DFT results

defective monoclinic HfO2 (P21/c) containing non-charge-compensated O vacancies, 3.12% of O sites, epitaxially matched to polar-phase (001) at +2% in-plane biaxial strain, oriented to minimize its own energy, Hf32O62 cell; HSE06 on r²SCAN+rVV10 geometries (remark: not checked against measurements); highest filled level relative to the polar Pca21 film's (aligned at the anions): 0.30 eV; lowest empty level relative to the polar Pca21 film's (aligned at the anions): 0.21 eV
Zr_1 on Pd(100); transition-state theory on PBEsol (remark: the same calculation in r2SCAN+rVV10 missed its lab check on barriers; the prefactor is assumed, and may be tenfold off); rate per path of exchange with a surface atom (25 °C): 300 s⁻¹; rate per path of exchange with a surface atom (100 °C): 31000 s⁻¹; rate per path of exchange with a surface atom (250 °C): 6e+06 s⁻¹; rate per path of exchange with a surface atom (400 °C): 1.1e+08 s⁻¹
polar o-HfO2 with 12.5% of the cations replaced by Y, placed by filling adjacent cation planes normal to its b axis in turn, and 3.12% of the O sites vacant for compensation, Hf28Y4O62 supercell, zero stress; PBEsol; lattice constant a: 5.227 Å; lattice constant b: 5.066 Å; lattice constant c: 5.087 Å
bare MgO(100), ordered monolayer of the sulfonic acid C4H10O3S (R-SO3H → RSO3* + H*, R = butyl, H* on a surface anion), 3.79 molecules per nm², 1 per cell; BEEF-vdW on rev-vdW-DF2 geometries (remark: not checked against measurements); reaction energy per molecule (from the uncoated surface and the gas, negative if favourable): -1.59 eV
rutile GeO2 (P4_2/mnm), Ge-site Au, charge 0, spin 1/2, about C2h symmetry, nucleus: Au with 6 O at 1.96 to 2.10 Å, part of the defect and with the most spin; HSE06 (remark: transition-metal guests' couplings missed their lab check; the orbital term is left out, and may be large); isotropic ¹⁹⁷Au hyperfine coupling a: -120 MHz; axial ¹⁹⁷Au hyperfine coupling b (A∥ = a + 2b): 19.9 MHz
CH3CH(CH3)OH(ads) → CH3CH(CH2)OH(ads) + H(ads) on Ru(0001) at a CH2CHCH2 precoverage of 2.9 nm⁻², simulation cell of 1.02 nm² in the surface plane; RPBE//rev-vdW-DF2 (remark: it binds differently on the clean surface); energy of the transition state less that on the clean surface, both relative to the gas: 0.89 eV
Ga2O3 (R-3c), corundum-type, [0001] tensile loading, remaining stresses kept at zero; PBEsol; true tensile stress (at 1% tensile strain): 2.83 GPa; true tensile stress (at 2.5% tensile strain): 7.00 GPa; true tensile stress (at 5% tensile strain): 14.0 GPa; true tensile stress (at 7.5% tensile strain): 20.8 GPa; true tensile stress (at 10% tensile strain): 27.5 GPa
fluorinated monoclinic HfO2(-111), with 18.3 F per nm², band of the Hf-F stretch of F bonded to two Hf (mixed with the skeletal bend at Hf bonded to four F and three O; skeletal bend at Hf bonded to three F and four O; the lower in wavenumber of 2 such; 3 modes per cell), lateral cell size 1.3 nm²; r²SCAN+rVV10; mean length of the stretching bonds: 2.298 Å; Cartesian force constant between the bond's two atoms (along the bond): 0.6 eV/Å²
amorphous Ga-Zn oxide (Ga:Zn = 5:1), O atom (bonded to 2 Ga and 1 Zn; 3.75 Å from the defect) at an O vacancy holding one H (charge -1; as H on metal; the missing O was bonded to 3 Ga; nearest metals Ga at 1.8 Å, Ga at 1.8 Å, Ga at 2.5 Å, Ga at 3.4 Å and Ga at 3.7 Å); HSE06 on r²SCAN geometries (remark: such values missed their lab check; a learned potential made the glass; metals trap two of the electrons); quadrupole coupling C_Q of ¹⁷O: 4.81 MHz
perovskite BaTiO3 supercell of 8 formula units with 1 Ba replaced by Bi and another 1 by Na, stress-free monoclinic Cm phase, most stable ordering found, pseudocubic frame with a ≤ b ≤ c; r²SCAN+rVV10 (remark: not checked against measurements; functionals give different space groups); lattice constant a: 3.936 Å; lattice constant b: 3.936 Å; lattice constant c: 4.104 Å; volume per formula unit: 63.57 Å³; mean bond angle at the anions that join octahedra: 170.1 degrees
4H-SiC (P63mc), Si on C's site next to vanadium (V, which isn't a vacancy) on Si's site, 4H polytype, charge +3, Cs symmetry, local vibrational mode: the 2nd highest of 4, mostly of atoms other than the defect's Si, in a phonon gap; HSE06 at r²SCAN's lattice (remark: its lab check passed, but had no case like this); harmonic wavenumber: 704 cm-1
reaction Rh(acac)(cod)* → Rh(cyclo[CH2CH2CHCHCH2CHCHCH])(acac)* + H* on Rh(211) precovered with 4.5 Si per nm², 1.78 nm² cell, acac: acetylacetonate, cod: 1,5-cyclooctadiene; harmonic transition-state theory on optB88-vdW//rev-vdW-DF2 (remark: the same calculation in rev-vdW-DF2 missed its lab check on clean surfaces' barriers; may be too fast, as any rise to the separated fragments isn't counted); log10 of the forward rate constant in s⁻¹ (200 °C): 3.1; log10 of the forward rate constant in s⁻¹ (300 °C): 4.8; log10 of the forward rate constant in s⁻¹ (400 °C): 6.0; log10 of the reaction probability per collision from the gas (300 °C): 0.0
amorphous In-Ga-Zn oxide (In:Ga:Zn = 1:1:2), Ga atom (neighbours O at 1.83, 1.84 and 1.85 Å; H at 1.62 Å; nearest metal Ga at 3.08 Å; 1.62 Å from the defect) at an O vacancy with one H 3.1 Å away (charge -1; as H on metal; the missing O was bonded to 2 Ga and 1 Zn; the metals nearest to the vacant site are In at 1.8 Å, Zn at 2.1 Å, Ga at 2.7 Å, In at 3.0 Å and Ga at 3.1 Å); HSE06 ΔSCF on r²SCAN geometries (remark: not checked against measurements; a learned potential made the glass; it may ionize in a larger cell; metals trap two of the electrons, and in HSE06 such forms are almost never as stable as charge +1; without the cell's charged background, about 0.2 eV higher per unit of positive charge); core-level Ga 2p binding-energy shift (relative to its element's mean in the defect-free film): -0.18 eV
bare AlN(10-10), ordered monolayer of the sulfonic acid C18H38O3S (R-SO3H → RSO3* + H*, R = octadecyl, H* on a surface anion), 4.32 molecules per nm², 2 per cell; optB88-vdW on rev-vdW-DF2 geometries (remark: not checked against measurements); reaction energy per molecule (from the uncoated surface and the gas, negative if favourable): -6.58 eV
reaction Al(CH3CH(CH2)CH3)3* → Al(CH3CH(CH2)CH3)2* + CH3CH(CH2)CH3* on Al-terminated RuAl(100) precovered with 6.2 CO per nm², simulation cell of 1.61 nm² in the surface plane; harmonic transition-state theory on r²SCAN+rVV10//rev-vdW-DF2 (remark: the same calculation in rev-vdW-DF2 missed its lab check on clean surfaces' barriers; the barrier may be far too high, as the path may not begin at the reactant's lowest pose; the layer rearranges into a higher form than its reference, and a lower one may exist; any barrier to entering the layer is left out; only an estimate, as no saddle converged; may be too fast, as any rise to the separated fragments isn't counted); log10 of the reaction probability per collision from the gas (300 °C, if the layer doesn't block it): -3.8
the gas-phase oxygen transfer Mo(EtCp)2 + N2O → MoO(EtCp)2 + N2; r²SCAN-D4//ωB97X-D3(BJ) (remark: the same calculation in ωB97M-V missed its lab check on transition metals' reaction enthalpies); reaction enthalpy at 298 K: -333.5 kJ/mol